Simulation summary

ordered Sr0.8Ba0.2S [I4/mmm] was studied in AM05, where its volume equals 28.0 Å³ per atom.